NaRuFeP2 (I-4m2) by LDA => mean density of states in a window of roughly ±0.2 eV centred on EF 0.605 states/eV per atom